First-principles data

Q: What does HSE06-D3(BJ)//r2SCAN+rVV10 give for the reaction O-SiH2(NHtBu)* + H2O → O-SiH2(OH)* + tBuNH2 (co-reactant's ligand exchange; following O-H* + SiH2(NHtBu)2 → O-SiH2(NHtBu)* + tBuNH2; the grafted Si is bonded to one O of the surface) on alpha-cristobalite SiO2 (101) surface, single silanol coverage 4.9 /nm² (1.63 nm² cell) (remark: r2SCAN+rVV10 missed its lab check on barriers; the saddle covers only part of the step)?
A: The Ea from the adsorbed state is 0.64 eV, the apparent activation energy (TS relative to the separated reactants) is -0.12 eV, the reverse barrier height with respect to the products in their adsorbed state is 1.05 eV and the overall barrier height, largest energy difference between any state and a later, higher one, counting desorption is 0.90 eV.

Q: What does ωB97M-V//r2SCAN+rVV10 with a CCSD(T) cluster correction give for the etch step (*Si)3SiH + HCl(g) → (*Si)3SiCl + H2(g) (HCl replacing H) on mono-H-terminated Si(111), one H per top-layer Si (1.15 nm² cell) (remark: r2SCAN+rVV10 missed its lab check on barriers)?
A: The Ea from the adsorbed state is 1.62 eV, the energy of the transition state relative to the isolated reactants is 1.50 eV, the energy barrier of the back reaction from the adsorbed products is 2.36 eV and the maximum energy climb along the path through desorption, from any state to a later one is 1.62 eV.